First-principles data

InGaZnO<sub>4</sub> in a low-density amorphous state at 5.24 g/cm³, O atom (bonded to 2 In, 1 Ga and 1 Zn; 2.68 Å from the defect) at an O vacancy (charge 0; the missing O was bonded to 2 In and 2 Zn; nearest metals In at 1.7 Å, Zn at 1.9 Å, In at 2.1 Å, Zn at 2.1 Å and Ga at 3.4 Å); r²SCAN (remark: not checked against measurements; a learned potential made the glass; with the core hole its sign may differ); initial-state O 1s core-level shift (CLS) from the mean O binding energy in the defect-free film: -0.08 eV; initial-state O 1s core-level binding energy shift relative to the same atom in the defect-free structure: 0.05 eV